Calculated properties

Within r2SCAN+rVV10, the reaction Sn(NH2)3* + F* → Sn vacancy + SnF(NH2)3(g) at a top Sn atom (originally bonded to 6 F) on (001) surface of SnF$_4$ (cell area 1.65 nm²) (remark: not checked against measurements) is found to have a desorption energy of the etching product of 5.67 eV.